GGA-PBEsol run on tetragonal Mo2N (dimolybdenum nitride) (I41/amd), randomly placed Cl atoms on N sites, 12.0 defects per 100 lattice sites, i.e. 36% of the N sublattice (remark: the perfect host distorts too; even the perfect host changes shape in PBEsol, so it may not keep this structure; the lattice partly rebuilt itself on relaxing; a cell changed shape, which a film might not allow; not fully relaxed) finished: density of states at the Fermi level = 0.61 states/(eV atom)
RPBE on rescaled r2SCAN geometries run on cubic Au (gold) (Fm-3m), free-standing 1.47 nm diameter [111] nanowire, 69-atom repeat unit finished: density of states at the Fermi level = 0.370 states/(eV atom)
RPBE on rescaled r2SCAN geometries run on cubic Ag (elemental silver) (Fm-3m), free-standing 1.32 nm diameter [110] nanowire, 23-atom repeat unit finished: density of states at the Fermi level = 0.294 states/(eV atom)
GGA-PBEsol run on cubic NiSi2 (nickel disilicide) (Fm-3m), randomly placed Ni vacancies, 12.1 defects per 100 lattice sites, i.e. 36% of the Ni sublattice finished: density of states at the Fermi level = 0.32 states/(eV atom)
r2SCAN on PBEsol geometries run on tetragonal Re2Al (I4/mmm), randomly placed Re vacancies, 6.2 defects per 100 lattice sites, i.e. 9% of the Re sublattice finished: density of states at the Fermi level = 0.48 states/(eV atom)
r2SCAN on PBEsol geometries run on Al3Sc (Pm-3m), randomly placed Sc vacancies, 12.0 per 100 lattice sites, or 48% of the Sc sites finished: density of states at the Fermi level = 0.36 states/(eV atom)
GGA-PBEsol run on amorphous Ta36Si24N40, melt-quenched (remark: a learned potential made the glass) finished: density of states at the Fermi level = 0.32 states/(eV atom)
r2SCAN on rescaled PBEsol geometries run on CoAl (Pm-3m), free-standing 0.45 nm diameter [100] nanowire, 4 atoms per repeat, as Al2Co2 finished: density of states at the Fermi level = 0.440 states/(eV atom)
r²SCAN run on orthorhombic RhSi (rhodium silicide) (Pnma), free-standing 0.32 nm thick (001) film, 4-atomic-layer slab, Si-terminated on both sides, unrelaxed spacing of 0.93 Å to the subsurface Rh layer (remark: the relaxation wasn't fully converged; magnetic here, unlike the bulk, perhaps spuriously; functionals differ widely on its moments) finished: density of states at the Fermi level = 0.583 states/(eV atom)
r2SCAN on PBEsol geometries run on WSi2 (I4/mmm), randomly placed interstitial O atoms, 3.2 per 100 lattice sites finished: density of states at the Fermi level = 0.079 states/(eV atom)
r2SCAN on PBEsol geometries run on tetragonal MoSi2 (molybdenum disilicide) (I4/mmm), randomly placed interstitial H atoms, 3.2 defects per 100 lattice sites finished: density of states at the Fermi level = 0.080 states/(eV atom)
RPBE on rescaled r2SCAN geometries run on cubic Nb (niobium metal) (Im-3m), free-standing 0.83 nm diameter [110] nanowire, 14-atom repeat unit (remark: functionals differ widely on its moments) finished: density of states at the Fermi level = 1.13 states/(eV atom)
r²SCAN run on cubic TiN (titanium mononitride) (Fm-3m), free-standing 1.2 nm thick (110) film, 8-layer slab finished: density of states at the Fermi level = 0.479 states/(eV atom)
PBEsol on rescaled r2SCAN geometries run on cubic W (tungsten) (Im-3m), free-standing 1.7 nm diameter [100] nanowire, 45-atom repeat unit finished: density of states at the Fermi level = 0.799 states/(eV atom)
GGA-PBEsol run on RhAl (Pm-3m), randomly placed interstitial N atoms, 11.8 per 100 lattice sites (remark: a cell changed shape, which a film might not allow; not fully relaxed) finished: density of states at the Fermi level = 0.33 states/(eV atom)
r2SCAN on PBEsol geometries run on Ni2Si (Pnma), randomly placed Ni atoms on Si sites, 3.1 per 100 lattice sites, or 9% of the Si sites finished: density of states at the Fermi level = 0.42 states/(eV atom)
LDA on PBEsol geometries run on orthorhombic YAl (Cmcm), randomly placed Y atoms on Al sites, 6.2 defects per 100 lattice sites, i.e. 12% of the Al sublattice (remark: even the perfect host changes shape in PBEsol, so it may not keep this structure; a cell changed shape, which a film might not allow) finished: density of states at the Fermi level = 1.1 states/(eV atom)
PBEsol on rescaled r2SCAN geometries run on IrSi (Pnma), free-standing 0.95 nm diameter [100] nanowire, 28 atoms per repeat, as Ir14Si14 finished: density of states at the Fermi level = 0.630 states/(eV atom)
PBEsol on rescaled r2SCAN geometries run on cubic Cu (copper) (Fm-3m), free-standing 1.24 nm thick (111) film, slab of 6 atomic layers, ordered F adlayer (9 atoms/nm²) on the top surface finished: density of states at the Fermi level (per atom of the conductor) = 0.314 states/(eV atom)
r2SCAN on PBEsol geometries run on orthorhombic YSi (yttrium monosilicide) (Cmcm), randomly placed Si vacancies, 6.2 defects per 100 lattice sites, i.e. 12% of the Si sublattice (remark: run without spin, though such a defect may be magnetic) finished: density of states at the Fermi level = 0.60 states/(eV atom)
GGA-PBEsol run on hexagonal Co (cobalt) (P63/mmc), free-standing 0.93 nm diameter [10-10] nanowire, 28-atom repeat unit finished: density of states at the Fermi level = 1.07 states/(eV atom)
PBEsol on rescaled r2SCAN geometries run on cubic Ta (tantalum metal) (Im-3m), free-standing 0.75 nm diameter [111] nanowire, 7-atom repeat unit (remark: functionals differ widely on its moments) finished: density of states at the Fermi level = 1.52 states/(eV atom)
PBEsol + non-self-consistent spin-orbit coupling on rescaled r2SCAN geometries run on tetragonal TaAs (tantalum arsenide) (I41md), free-standing 1.01 nm diameter [100] nanowire, 16-atom Ta8As8 repeat unit (remark: partly reconstructed from the ideal cut) finished: density of states at the Fermi level = 0.583 states/(eV atom)
RPBE on rescaled r2SCAN geometries run on Ir (Fm-3m), free-standing 4.04 nm thick (100) film, 21 atomic layers (remark: a lower magnetic state may have been missed) finished: density of states at the Fermi level = 1.00 states/(eV atom)
PBEsol + non-self-consistent spin-orbit coupling run on Pt (Fm-3m), free-standing 0.9 nm thick (111) film, 4 atomic layers finished: density of states at the Fermi level = 2.11 states/(eV atom)
r2SCAN on PBEsol geometries run on cubic HfN (hafnium mononitride) (Fm-3m), randomly placed N vacancies, 12.0 defects per 100 lattice sites, i.e. 24% of the N sublattice finished: density of states at the Fermi level = 0.35 states/(eV atom)
GGA-PBEsol run on cubic ZrN (zirconium mononitride) (Fm-3m), randomly placed Zr vacancies, 2.9 defects per 100 lattice sites, i.e. 6% of the Zr sublattice finished: density of states at the Fermi level = 0.30 states/(eV atom)
GGA-PBEsol run on cubic TiC (titanium monocarbide) (Fm-3m), randomly placed O atoms on C sites, 5.8 defects per 100 lattice sites, i.e. 12% of the C sublattice finished: density of states at the Fermi level = 0.21 states/(eV atom)
RPBE on rescaled r2SCAN geometries run on cubic CoSi2 (cobalt disilicide) (Fm-3m), free-standing 1.23 nm thick (111) film, 12 atomic layers thick, terminated on each side by Si 0.77 Å above the next Co plane before relaxation, ordered top-side O adsorption at 8.2×10¹⁴ atoms/cm² finished: density of states at the Fermi level (per atom of the conductor) = 0.544 states/(eV atom)
r2SCAN on PBEsol geometries run on Ti (P63/mmc), randomly placed P atoms on Ti sites, 12.0 per 100 lattice sites (remark: the lattice partly rebuilt itself on relaxing; a cell changed shape, which a film might not allow) finished: density of states at the Fermi level = 1.1 states/(eV atom)
GGA-PBEsol run on cubic NiAl (nickel monoaluminide) (Pm-3m), randomly placed Ni atoms on Al sites, 6.1 defects per 100 lattice sites, i.e. 12% of the Al sublattice finished: density of states at the Fermi level = 0.51 states/(eV atom)
r²SCAN run on hexagonal Ru (ruthenium metal) (P63/mmc), free-standing 1.07 nm thick (0001) film, slab of 5 atomic layers, ordered Cl adlayer (7.9 atoms/nm²) on the top surface finished: density of states at the Fermi level (per atom of the conductor) = 1.07 states/(eV atom)